DFT results

Compound & Space group & Case & measured & Theory & Remark & me* [mₑ] \\
\hline
zinc blende scandium mononitride & F-43m & - & - & r2SCAN & - & 0.85 \\
InGa4AlP6 & P3m1 & - & - & PBE & - & 0.19 \\
Hf3SnO8 & Pmm2 & -1% strain applied along the [100] axis & - & PBE & - & 0.46 \\
SnHfO4 & P-42_1m & -3% strain applied along the [110] axis & - & r2SCAN & - & 0.45 \\
NaAgBr2 & P3m1 & - & - & TPSS & - & 0.29 \\
ordered MgZr0.5Ti0.5O3 & P4/mmm & - & - & r²SCAN+rVV10 & - & 0.32 \\
33R-carborundum & - & -1.6% strain applied along the [0001] axis & unstrained SiC (6H, P63mc): electron mass = 0.69 m_e & PBEsol & - & 0.49 \\
ordered W0.75Mo0.25S2 & Imm2 & -2% strain applied along the [100] axis & - & vdW-DF-cx & doubtful & 0.51 \\